rev-vdW-DF2 gives Mo(N(CH3)2)4 adsorbed on Mo(110) precovered with 11.4 Si per nm² (slab area 1.75 × 10⁻¹⁴ cm² per cell) (remark: this method missed its lab check on clean surfaces; includes a transfer of charge that depends on the cell, and is probably overstated) an adsorption energy E$_{ads}$ (negative = bound) of -1.50 eV.

ωB97X-D3(BJ) gives the gas-phase addition pathway from MoOCl$_{3}$ + SiH$_{4}$ to MoH(SiH$_{3}$O)Cl$_{3}$ a Hirshfeld atomic charge on molybdenum in reactant 1 of 0.76 e, a Si–H bond length (reacting bond, second reactant) of 1.48 angstrom, a Mayer bond order (MBO) of the reactive Si–H bond in the second reactant of 0.96 and a charge on the silicon centre in the second reactant by Hirshfeld partitioning of 0.29 e.

HSE06 gives N on O's site in amorphous In-Ga-Zn oxide (In:Ga:Zn = 2:1:2) (at an O site originally bonded to Zn at 1.88 Å, Ga at 2.07 Å, In at 2.16 Å, In at 2.34 Å) (remark: a learned potential made the glass; not checked against measurements, and a related check on crystals missed; a single hole may be bound too weakly; one site in one model) an effective U of the defect of -0.16 eV.

r2SCAN predicts that an In atom (bonded to 5 O; 3.79 Å from the defect) at interstitial H (charge +1; as a hydroxyl; nearest metals Ga at 2.5 Å, In at 2.7 Å, Ga at 2.9 Å, Ga at 3.2 Å and In at 3.2 Å) in amorphous In-Ga oxide (In:Ga = 3:1) (remark: not checked against measurements; a learned potential made the glass; without the cell's charged background, about 0.2 eV higher per unit of positive charge; with the core hole its sign may differ) has an initial-state ΔBE(In 1s) vs. the In mean in the defect-free film of 0.26 eV and an initial-state In 1s core-level binding energy shift relative to the same atom in the defect-free structure of 0.13 eV.

r²SCAN+rVV10 gives a freestanding HfO$_{2}$ membrane with (110) faces and 4 cation layers, derived from the monoclinic P21/c polymorph (clean surface) (remark: not checked against measurements) a mean cation Bader charge Q$_{B}$ in cation layer 1 from the surface, averaged over the upper and lower faces of 2.57 e and a mean cation Bader charge Q$_{B}$ in cation layer 2 from the surface, averaged over the upper and lower faces of 2.62 e.

PBEsol predicts that the point defect Cl$_{\mathrm{Au}}$ in AuAl$_{2}$ (Fm-3m) (remark: not checked against measurements) has a formation energy above that of the most favorable Cl site, at the Au-rich extreme where the formation energy of a native defect falls to zero of 1.38 eV, a formation energy above that of the most favorable Cl site, at the Al-rich extreme where the formation energy of a native defect falls to zero of 0.00 eV and a defect formation energy relative to the lowest-energy Cl site, with chemical potentials halfway between their extremes of 0.07 eV.

B2GP-PLYP-D3(BJ)//ωB97X-D3(BJ) gives gaseous RuClBr2 (name: dibromochlororuthenium) a sextet–quartet electronic energy gap, E(sextet) − E(quartet) of 0.34 eV and a change in electronic energy from quartet to doublet of 0.53 eV.

PBEsol (partly with r²SCAN force constants) + T-matrix and Boltzmann transport predicts that the point defect Sc$_{\mathrm{Ga}}$ in GaN (charge state 0, defect concentration 1×10²⁰ cm⁻³, orientational average) (remark: the same calculation in r2SCAN missed its lab check; from a small supercell, whose images affect the defect strongly) has a reduction in lattice thermal conductivity at 300 K of 27 % and an extra thermal resistivity at T = 300 K of 1.6 m K/kW.